According to r2SCAN, m-zirconia (absolute temperature 300 K) has a lattice thermal conductivity of 10 W/(m K), an isotopically pure lattice thermal conductivity of 10 W/(m K), a lattice thermal conductivity in 100 nm grains of 7.6 W/(m K), a lattice thermal diffusivity of 3.9 mm²/s, an isochoric heat capacity of 2.65 MJ/(m³ K) and a heat capacity weighted anharmonic linewidth percent of frequency of 1.6. When it is measured, the thermal conductivity is 7.1 W/(m K) (monoclinic, ceramic, 298 K, undoped).
At the r²SCAN+rVV10 level, monoclinic Ba2Bi2O2Te3 (C2/m) (absolute temperature 300 K) shows a lattice thermal conductivity of 1.6 W/(m K), an isotopically pure lattice thermal conductivity of 1.6 W/(m K), a lattice thermal conductivity in 100 nm grains of 1.3 W/(m K), a lattice thermal diffusivity of 1.2 mm²/s, an isochoric heat capacity of 1.30 MJ/(m³ K) and a heat capacity weighted anharmonic linewidth percent of frequency of 1.7.
According to r2SCAN, CuGaSeS (Cc) (at 300 K) has a lattice thermal conductivity of 7.4 W/(m K), an isotopically pure lattice thermal conductivity of 7.5 W/(m K), a lattice thermal conductivity in 100 nm grains of 3.1 W/(m K), a lattice thermal diffusivity of 3.9 mm²/s, an isochoric heat capacity of 1.90 MJ/(m³ K) and a heat capacity weighted anharmonic linewidth percent of frequency of 2.1.
According to r²SCAN+U, tavorite vanadium fluorophosphate (absolute temperature 600 K) has a lattice thermal conductivity (a) of 6.0 W/(m K), a lattice thermal conductivity (b) of 2.6 W/(m K) and a lattice thermal conductivity (c) of 5.4 W/(m K).
According to r2SCAN, triclinic PtInF6 (P-1) (absolute temperature 300 K) has a lattice thermal conductivity of 5.3 W/(m K), an isotopically pure lattice thermal conductivity of 5.3 W/(m K), a lattice thermal conductivity in 100 nm grains of 4.2 W/(m K), a lattice thermal diffusivity of 2.1 mm²/s, an isochoric heat capacity of 2.54 MJ/(m³ K) and a heat capacity weighted anharmonic linewidth percent of frequency of 3.9.
According to r²SCAN+rVV10, monoclinic CsAuSe3 (C2/c) (absolute temperature 300 K) has a lattice thermal conductivity of 0.55 W/(m K), an isotopically pure lattice thermal conductivity of 0.55 W/(m K), a lattice thermal conductivity in 100 nm grains of 0.49 W/(m K), a lattice thermal diffusivity of 0.43 mm²/s, an isochoric heat capacity of 1.29 MJ/(m³ K) and a heat capacity weighted anharmonic linewidth percent of frequency of 4.3.
At the r²SCAN+U level, CoCrO4 (Cmcm) (at 300 K) shows a lattice thermal conductivity of 8.5 W/(m K), an isotopically pure lattice thermal conductivity of 8.6 W/(m K), a lattice thermal conductivity in 100 nm grains of 5.8 W/(m K), a lattice thermal diffusivity of 3.4 mm²/s, an isochoric heat capacity of 2.54 MJ/(m³ K) and a heat capacity weighted anharmonic linewidth percent of frequency of 1.8.
According to r²SCAN+U, V2Si4O11 (P-1) (at 300 K) has a lattice thermal conductivity of 3.1 W/(m K), an isotopically pure lattice thermal conductivity of 3.1 W/(m K), a lattice thermal conductivity in 100 nm grains of 2.4 W/(m K), a lattice thermal diffusivity of 1.4 mm²/s, an isochoric heat capacity of 2.28 MJ/(m³ K) and a heat capacity weighted anharmonic linewidth percent of frequency of 2.5.
According to r²SCAN+U, rhombohedral SrNi2TeO6 (R3) (absolute temperature 300 K) has a lattice thermal conductivity of 4.7 W/(m K), an isotopically pure lattice thermal conductivity of 4.7 W/(m K), a lattice thermal conductivity in 100 nm grains of 2.8 W/(m K), a lattice thermal diffusivity of 1.8 mm²/s, an isochoric heat capacity of 2.68 MJ/(m³ K) and a heat capacity weighted anharmonic linewidth percent of frequency of 2.3.
At the r²SCAN+rVV10 level, monoclinic CaBi2O4 (C2/m) (absolute temperature 300 K) shows a lattice thermal conductivity (a) of 2.9 W/(m K), a lattice thermal conductivity (b) of 6.5 W/(m K) and a lattice thermal conductivity (c) of 3.3 W/(m K).
At the r2SCAN level, Ca2ZnBiN (P4/mmm) (at 300 K) (remark: metallic, and in good metals electrons carry most of the heat; the lattice part leaves out scattering by electrons, so may be too high) shows a lattice thermal conductivity of 4.2 W/(m K), an isotopically pure lattice thermal conductivity of 4.3 W/(m K), a lattice thermal conductivity in 100 nm grains of 3.2 W/(m K), a lattice thermal diffusivity of 2.3 mm²/s, an isochoric heat capacity of 1.85 MJ/(m³ K) and a heat capacity weighted anharmonic linewidth percent of frequency of 2.7.
According to r²SCAN+rVV10, CdSnSbP (Cc) (at 600 K) has a lattice thermal conductivity of 2.7 W/(m K), an isotopically pure lattice thermal conductivity of 2.7 W/(m K), a lattice thermal conductivity in 100 nm grains of 1.5 W/(m K), a lattice thermal diffusivity of 2.0 mm²/s, an isochoric heat capacity of 1.39 MJ/(m³ K) and a heat capacity weighted anharmonic linewidth percent of frequency of 2.8.
At the r2SCAN level, YWN3 (Pm) (at 600 K) shows a lattice thermal conductivity of 8.3 W/(m K), an isotopically pure lattice thermal conductivity of 8.3 W/(m K), a lattice thermal conductivity in 100 nm grains of 5.8 W/(m K), a lattice thermal diffusivity of 3.4 mm²/s, an isochoric heat capacity of 2.47 MJ/(m³ K) and a heat capacity weighted anharmonic linewidth percent of frequency of 2.7.
At the r2SCAN level, trigonal BiSnSbO6 (P-31c) (absolute temperature 300 K) shows a lattice thermal conductivity of 5.8 W/(m K), an isotopically pure lattice thermal conductivity of 5.9 W/(m K), a lattice thermal conductivity in 100 nm grains of 4.3 W/(m K), a lattice thermal diffusivity of 2.5 mm²/s, an isochoric heat capacity of 2.32 MJ/(m³ K) and a heat capacity weighted anharmonic linewidth percent of frequency of 1.3.
At the r2SCAN level, ScGa3N4 (Cm) (at 300 K) shows a lattice thermal conductivity of 66 W/(m K), an isotopically pure lattice thermal conductivity of 70 W/(m K), a lattice thermal conductivity in 100 nm grains of 27 W/(m K), a lattice thermal diffusivity of 27 mm²/s, an isochoric heat capacity of 2.46 MJ/(m³ K) and a heat capacity weighted anharmonic linewidth percent of frequency of 0.41.
According to r²SCAN+rVV10, MnPd2O6 (P-31m) (at 300 K) has a lattice thermal conductivity of 110 W/(m K), an isotopically pure lattice thermal conductivity of 120 W/(m K), a lattice thermal conductivity in 100 nm grains of 43 W/(m K), a lattice thermal diffusivity of 40 mm²/s, an isochoric heat capacity of 2.65 MJ/(m³ K) and a heat capacity weighted anharmonic linewidth percent of frequency of 0.26.